Calculated properties

α-cristobalite SiO2(101) surface with 4.9 single silanol groups per nm², band of the bend of OH bonded to Si (the lower in wavenumber of 2 such; 3 modes per cell) at the reacting site after the step In-O-H* + HfCl4 → In-O-HfCl3* + HCl (earlier: InMe3 binds at O-H and loses Me as CH4, then H2O replaces the grafted group's Me with OH, releasing CH4 (twice)), in-plane cell area of 1.6 nm² / r2SCAN+rVV10 (remark: such values missed their lab check in r2SCAN+rVV10; the product may have lower forms) / harmonic wavenumber of the band's lowest mode 857 cm-1 / harmonic wavenumber of the band's highest mode 876 cm-1
dissociation of adsorbed Al(CH3)Cl into adsorbed Al(CH3) and Cl on the Al/Ru-terminated RuAl(110) surface / rev-vdW-DF2 (remark: this method puts whole depositions too far uphill) / reaction energy (each species adsorbed separately) -0.10 eV
monoclinic HfO2, defect pair of a S-on-O substitution and a S-on-O substitution, charge +1, spin 1/2, on the O site with 3 Hf at a mean 2.08 Å and the O site with 3 Hf at a mean 2.08 Å, about C1 symmetry, nucleus: S with 3 Hf at 2.42 to 2.60 Å, 1 S at 2.54 Å and 4 O at 2.60 to 2.78 Å, part of the defect and with the most spin / r2SCAN on HSE06 geometries (remark: this charge is never the stable one) / quadrupole coupling eQVzz/h of ³³S -23.8 MHz / net spin on the atom (in its Voronoi cell) 0.460 electrons
cubic AlIr (Pm-3m, cubic), vacancy-mediated Sn diffusion, replacing aluminum, with an aluminum-site vacancy as its partner / r2SCAN meta-GGA (remark: not checked against measurements; the ideal crystal is unstable in this method) / solute-vacancy binding energy (positive if they attract) 0.50 eV
reaction RuCl2(CO)3* → RuCl2(CO)2* + CO* on Ru/Si-terminated CsCl-type RuSi(110) precovered with 16.5 Ru per nm², in-plane cell area 0.97 nm² / RPBE//rev-vdW-DF2 (remark: the program warned about an electronic state; an adsorbed state may be short-lived; it may split as it lands; the surface itself rearranges) / activation barrier from the adsorbed reactant 0.38 eV
gas-phase ion-pair formation e⁻ + Pt(OH)(Me-amd) → Pt(Me-amd)⁺ + OH⁻ + e⁻, Me-amd: N,N'-dimethylacetamidinato / B2GP-PLYP-D3(BJ)//ωB97X-D3(BJ) (remark: not checked against measurements) / thermochemical threshold energy at 0 K 8.61 eV
reaction AlH3(N(CH3)3)* → AlH2(N(CH3)3)* + H* on Al-terminated Al3Ti(110) precovered with 6.4 I per nm², in-plane cell area 1.4 nm² / harmonic transition-state theory on optB88-vdW//rev-vdW-DF2 (remark: the same calculation in rev-vdW-DF2 missed its lab check on clean surfaces' barriers; an adsorbed state may be short-lived; the layer has a lower arrangement that the search missed; may be too fast, as any rise to the separated fragments isn't counted) / log10 of the forward rate constant in s⁻¹ (200 °C) 11.7 / log10 of the forward rate constant in s⁻¹ (300 °C) 12.0 / log10 of the forward rate constant in s⁻¹ (400 °C) 12.2
anatase (TiO2), Ag interstitial, lowest-energy structure on the migration pathway / HSE06 hybrid DFT (remark: not checked against measurements) / relaxation volume (charge +2, Fermi level at the valence band top) 11.0 Å³ / relaxation volume (charge +2, Fermi level at the conduction band bottom) 10.5 Å³
α-Al2O3 (R-3c), Ga on Al's site next to interstitial Cu, charge 0, spin 1/2, about C3 symmetry, nucleus: Cu with 1 Ga at 2.10 Å, 6 O at 2.12 to 2.17 Å and 1 Al at 2.28 Å, part of the defect, 2.1 Å from the atom with the most spin / DD-PBE0 on HSE06 geometries (remark: this charge is never the stable one) / net spin on the atom (in its Voronoi cell) 0.166 electrons
wurtzite GaN (P63mc), Pt on Ga's site, charge +1, spin 1, about Cs symmetry, nucleus: N with 3 Ga at 1.94 to 1.99 Å and 1 Pt at 2.03 Å, 2.03 Å from the atom with the most spin, mean of 2 alike / HSE06 hybrid DFT (remark: the ground state is unsure) / isotropic ¹⁴N hyperfine coupling a 10.5 MHz / axial ¹⁴N hyperfine coupling b (A∥ = a + 2b) 4.61 MHz / quadrupole coupling eQVzz/h of ¹⁴N 2.13 MHz / field-gradient asymmetry η 0.23 / net spin on the atom (in its Voronoi cell) 0.248 electrons / net s spin on the atom (in its PAW sphere) 0.010 electrons
monoclinic ZrO2 (P21/c), Si on Zr's site next to Ti on Zr's site, charge -1, spin 1/2, about C1 symmetry, nucleus: O with 1 Ti at 2.06 Å and 3 Zr at 2.18 to 2.31 Å, 2.06 Å from the atom with the most spin / PBEsol on HSE06 geometries / isotropic ¹⁷O hyperfine coupling a 3.23 MHz / axial ¹⁷O hyperfine coupling b (A∥ = a + 2b) -1.23 MHz / quadrupole coupling eQVzz/h of ¹⁷O -0.88 MHz / net spin on the atom (in its Voronoi cell) 0.009 electrons
monoclinic Ga2O3, Pd-on-Ga substitution, Ga sublattice position coordinated by 6 O atoms, mean separation 2.00 Å, total spin magnetization 1 μB (charge state 0), 2 μB (charge state -1) / r2SCAN meta-GGA (remark: such energies were too low in their lab check) / vertical photoionization energy (electron release from charge -1) 1.66 eV
Si3N4/Si(001), added F atom (bonded to 1 Si at 1.65 Å; 0.6 Å into the Si from the interface) at an N vacancy with added 2 F (charge +1; 0.2 Å into the Si from the interface) in a stack / HSE06 hybrid DFT (remark: one small model of the interface) / intrinsic-atomic-orbital (IAO) charge of F (ground state) -0.54 e
diamond cubic Si, defect pair of a Cr interstitial and substitutional Zn, S = 5/2 center, net charge -1, symmetry ~C3v / PBEsol on HSE06 geometries / net spin on all the Cr atoms 3.03 electrons / net spin on all the Si atoms 1.91 electrons / net spin on all the Zn atoms 0.06 electrons
wurtzite AlN, defect pair of interstitial N and a Sc-on-Al substitution, most stable configuration of each charge state / HSE06 hybrid DFT (remark: not checked against measurements) / lowest principal value of the elastic dipole (positive if it expands the crystal) (charge -1, Fermi level at the valence band top) 7.4 eV / middle principal value of the elastic dipole (positive if it expands the crystal) (charge -1, Fermi level at the valence band top) 30.6 eV / highest principal value of the elastic dipole (positive if it expands the crystal) (charge -1, Fermi level at the valence band top) 31.3 eV
amorphous multicomponent oxide with In, Ga and Zn cations in a mole ratio of 2:3:1, O atom (bonded to 1 In and 2 Ga; 2.78 Å from the defect) at interstitial H (charge +1; as a hydroxyl; nearest metals Ga at 2.4 Å, Ga at 2.5 Å, Ga at 2.6 Å, In at 2.8 Å and Zn at 2.8 Å) / LAK on r2SCAN geometries (remark: such values missed their lab check; a learned potential made the glass) / quadrupole coupling C_Q of ¹⁷O 4.28 MHz
β-Si3N4, Sr-on-Si substitution, orientationally averaged, -2 charge state, Sr displaced on relaxation into an interstitial–vacancy-like pair, without phonon–carrier scattering / HSE06 (partly with r2SCAN force constants) + T-matrix and Boltzmann transport (remark: the same calculation in r2SCAN missed its lab check on dopants that give free carriers; the defect's scattering is probably a little low; this method makes the pure crystal's conductivity far too high; a defect's relative effect may be much too large) / threshold defect concentration (lowering the lattice thermal conductivity at 300 K by 10%) 2.2e+18 cm⁻³ / threshold defect concentration (lowering the lattice thermal conductivity at 300 K by 50%) 3.2e+19 cm⁻³
GeH2(GeH3)–OH + HF reaction in water (Ge–O cleavage, cluster model of Ge), with 3 extra explicit water molecules and 1 M etchant, via an associative route / ωB97M-V/SMD//B3LYP-D4 (remark: this method missed its lab check) / Gibbs energy of the product complex relative to the separated reactants (25 °C) 11.3 kJ/mol
a shorted capacitor of tetragonal (P4mm) BaTiO3 (001) on SrO-ended SrRuO3(001) and under Au(001), 17 cation planes thick, ending in TiO2, cubic perovskite SrRuO3 and fcc Au strained to fit the film, abrupt single-domain model, polarized away from the top interface, at the interface that the polarization points toward / r2SCAN+rVV10 (remark: not checked against measurements) / areal density of contacts from the film's Ti to the electrode's Sr 25.4 per nm² / shortest length of contacts from the film's Ti to the electrode's Sr 3.41 Å / mean length of contacts from the film's Ti to the electrode's Sr 3.41 Å / areal density of contacts from the film's Ba to the electrode's Sr 6.4 per nm² / shortest length of contacts from the film's Ba to the electrode's Sr 3.99 Å / mean length of contacts from the film's Ba to the electrode's Sr 3.99 Å
hexagonal La2O3 (P-3m1), Zr on La's site next to a vacancy of La, charge -2, atom: O with 1 Zr at 2.08 Å and 3 La at 2.48 to 2.92 Å, 2.1 Å from the defect / HSE06 ΔSCF on r2SCAN geometries (remark: such values missed their lab check) / core-level O 1s binding-energy shift (relative to the same site in the perfect crystal) -0.05 eV / core-level O 1s binding-energy shift (relative to the mean over O's sites in the perfect crystal) -0.31 eV
pristine Mo(110), band of the rock of CH2 bonded to C and two Mo (mixed with the twist of CH2 bonded to C and two Mo; one mode per cell) at the reacting site after the step Et* → CH2=CH2* + H* (earlier: Et is adsorbed alone), in-plane cell area of 1.1 nm² / rev-vdW-DF2 (remark: such values missed their lab check in r2SCAN+rVV10; the product may have lower forms) / harmonic wavenumber 581 cm-1
cubic Al2Au (Fm-3m, cubic), vacancy-mediated Pd diffusion, replacing aluminum, with an aluminum-site vacancy as its partner / optB86b-vdW on r2SCAN geometries (remark: not checked against measurements) / solute-vacancy binding energy (positive if they attract) 0.39 eV
Re_i in amorphous Hf41Si11N48, initially placed in the largest voids and relaxed, averaged over sites / r2SCAN meta-GGA (remark: a learned potential made the glass) / Bader charge of Re (at rest) -0.59 e / Bader volume of Re (at rest) 22.1 Å³ / magnetic moment of Re (at rest) 0 μB / distance from Re to its nearest atom (at rest) 2.13 Å
clean Ge(100)-p(2×2) with buckled dimers, band of the antisymmetric C-H stretch of CH2 bonded to C and N (the higher in wavenumber of 2 such; 2 modes per cell) at the reacting site after the step Hf(NEtMe)4 → Hf(NEtMe)3* + NEtMe*, in-plane cell area of 1.3 nm² / DFT (PBEsol) (remark: another conformer than in r2SCAN+rVV10; the product may have lower forms) / mean length of the stretching bonds 1.109 Å
the second intermediate in the aqueous cleavage of the Si-C bond of Si(OH)2F-CH2SiH3 (a cluster model of SiC or SiCO) by NH2O⁻, 3 further explicit waters, etchant at 1 mol/L, associative path; at this point: adduct / ωB97M-V/SMD//B3LYP-D4 / Si-C Wiberg bond order (bond to the leaving group) 0.66 / intrinsic atomic orbital charge on the central Si 1.75 e / intrinsic atomic orbital charge on the leaving C -1.10 e
N_O near the a-Al2O3/a-InGa3Zn2O8 interface, at a depth of 2.5 Å in amorphous InGa3Zn2O8 from interface 1, with 2 Ga and 2 Zn nearest neighbors / TASK (remark: one site in one model; a metastable level in HSE06; the glass itself may hold the carrier; includes a wider rearrangement of the stack; the same calculation in HSE06 missed its lab check) / transition level above valence band of amorphous InGa3Zn2O8 (+1/0) 0.72 eV
adsorbed SiH3SiH2 on Si-terminated NbSi2(10-12) carrying 6.5 pre-adsorbed Br per nm², in-plane cell area 1.53 nm² / RPBE//rev-vdW-DF2 (remark: the same calculation in rev-vdW-DF2 missed its lab check on clean surfaces; the surface itself rearranges; the layer rearranges into a higher form than its reference, and a lower one may exist; an adsorbed state may be short-lived) / formation energy (against SiH4(g) and H2(g)) 0.63 eV
ZrHfO4 (Pc, monoclinic), defect pair of a Ti-on-Hf substitution and an Al-on-Hf substitution, polar orthorhombic phase, Hf and Zr in alternate (001) planes, charge 0, spin 1/2, about C1 symmetry, nucleus: Zr with 7 O at 2.01 to 2.28 Å, 2.25 Å from the atom with the most spin / HSE06 hybrid DFT (remark: a lower, rearranged state exists) / quadrupole coupling eQVzz/h of ⁹¹Zr -36.5 MHz / field-gradient asymmetry η 0.83 / net spin on the atom (in its Voronoi cell) -0.008 electrons / net s spin on the atom (in its PAW sphere) -0.001 electrons / net d spin on the atom (in its PAW sphere) -0.006 electrons
pristine Ir(111), band of the in-plane vibration of H bonded to three Ir (the higher in wavenumber of 2 such; one mode per cell) at the reacting site before the step F* + H* → HF (earlier: HF dissociates at a bond to H), in-plane cell area of 1.0 nm² / DFT (PBEsol) (remark: such values missed their lab check in r2SCAN+rVV10) / harmonic wavenumber 711 cm-1
the reaction N2H4* → 2 NH2* on Ru(0001) precovered with 5.9 O per nm², 1.02 nm² cell / RPBE//rev-vdW-DF2 (remark: not checked against measurements) / reaction energy (each species adsorbed separately) -0.99 eV
4H-SiC, defect pair of a N-on-C substitution and a Cl-on-C substitution, most stable configuration of each charge state / HSE06 hybrid DFT (remark: not checked against measurements) / lowest principal value of the elastic dipole (positive if it expands the crystal) (charge +1, Fermi level at the valence band top) 6.4 eV / middle principal value of the elastic dipole (positive if it expands the crystal) (charge +1, Fermi level at the valence band top) 14.4 eV / highest principal value of the elastic dipole (positive if it expands the crystal) (charge +1, Fermi level at the valence band top) 33.0 eV
Zn on Si's site near the interface of amorphous SiO2 on amorphous InGaZnO4, 1.0 Å into the amorphous SiO2 from interface 1, at a site bonded to 4 O / HSE06 hybrid DFT (remark: one site in one model; a metastable level; not converged with the cell's size; this method missed its lab check; includes rebonding) / vertical level above valence band of amorphous InGaZnO4 (charge -1 to -2) 2.92 eV / relaxation energy after the vertical transition (charge -1 to -2) 1.73 eV / mass-weighted displacement ΔQ between the charge states (-1/-2) 10.0 amu^½ Å